Compound, System, Functional, Remark, log10 of the barrier-crossing rate constant (k in s⁻¹) at 100 °C, log10 of the barrier-crossing rate constant (k in s⁻¹) at 200 °C, log10 of the barrier-crossing rate constant (k in s⁻¹) at 300 °C, log10 of the barrier-crossing rate constant (k in s⁻¹) at 400 °C
"hydroxylated monoclinic HfO2(-111), with 2.3 terminal OH and 2.3 bridging OH per nm²", "reaction O-H* + O-InMe2* → (O)2InMe* + CH4 (later ligand exchange; following O-H* + InMe3 → O-InMe2* + CH4; the grafted In is bonded to one O and one OH of the surface), 1.31 nm² cell", transition-state theory on RPBE//r2SCAN+rVV10, r2SCAN+rVV10 missed its lab check on barriers, -6.2, -2.1, 0.6, 2.4